Calculated properties

| crystal | case | functional | remark | result |
|---|---|---|---|---|
| thermal ALD of CuAl2 on Al/Cu-terminated θ-CuAl2(101) from [CuCl]3, then AlCl3, then H2 | doses: 10 Pa for 2 s then 100 Pa for 10 s then 100 Pa for 10 s, with 5 s purges | a mean-field microkinetic model on rev-vdW-DF2 (worse than guessing on published processes) | this model missed its lab check; growth may be false or begin too cold, as the functionals may put it too far downhill; growth from the precursor alone may be false; saturation is unsure, as dense layers rebuild the surface; self-limited growth, off the film's composition | net Al GPC at 200 °C 0.00 atoms/nm²; net Cu GPC at 200 °C 0.26 atoms/nm²; net Al GPC at 300 °C 0.00 atoms/nm²; net Cu GPC at 300 °C 3.7 atoms/nm²; net Al GPC at 400 °C 0.00 atoms/nm²; net Cu GPC at 400 °C 7.8 atoms/nm² |
| thermal ALD of CuAl on Al/Cu-terminated η2-CuAl(001) (axes b < c < a) from Cu(P(CH3)3)Cp, then Al(N(CH3)2)3, then H2 | doses: 10 Pa for 2 s then 100 Pa for 10 s then 100 Pa for 10 s, with 5 s purges | a mean-field microkinetic model on rev-vdW-DF2 (worse than guessing on published processes) | this model missed its lab check; the precursor already loosens a ligand as it lands; the model has no sink for the precursor's carbon, so any that stays limits growth; by-products leave only because the model's crowding weakens their binding; the cycles deposit an excess of the co-reactant's metal, off the film's composition, with solid C favoured; the amount may depend on the film's assumed reach; the co-reactant alone keeps depositing its own metal; not yet steady | net Al GPC at 200 °C 85 atoms/nm²; net Cu GPC at 200 °C 23 atoms/nm² |